Computed values

r2SCAN on r2SCAN+rVV10 geometries predicts that an O atom (in a molecule with no bond to the surface; bonded to C; accepting 2 H bonds from O) of intact adsorbed MeCHO on α-cristobalite SiO2(101) with 4.9 single silanols per nm² (coverage 0.61 per nm²) (remark: at best metastable, as a reacted form is lower; less sure, as electrons probably drifted into a level that the hole pulls down) has a Bader charge of O (with the core hole, counting its charge) of -0.69 e and an adsorbate's gain of Bader electrons with the core hole (which overstates the charge transfer) of 0.15.
r2SCAN on r2SCAN+rVV10 geometries predicts that a surface O atom (bonded to 3 Hf, and to B of the adsorbate; 1.0 Å below the adsorbate-free surface's top heavy atom) beside intact adsorbed BF3 on hydroxylated monoclinic HfO2 (-111) facet with 2.3 terminal OH and 2.3 μ-OH groups per nm² (at a coverage of 0.76/nm²) has a Bader charge of O (ground state) of -1.48 e and a Bader charge of O (with the core hole, counting its charge) of -0.88 e.
r2SCAN on r2SCAN+rVV10 geometries gives a surface O atom (bonded to H and 2 Al; donating an H bond to O; 2.5 Å below the adsorbate-free surface's top heavy atom) beside intact adsorbed BF3 on amorphous Al2O3 with 7.2 OH groups/nm² (at a coverage of 0.90/nm²) (remark: one small patch, and a learned potential made the glass; the surface is metastable, as it has a lower form; a bond of the surface opens) a Bader charge of O (ground state) of -1.57 e and a Bader charge of O (with the core hole, counting its charge) of -0.92 e.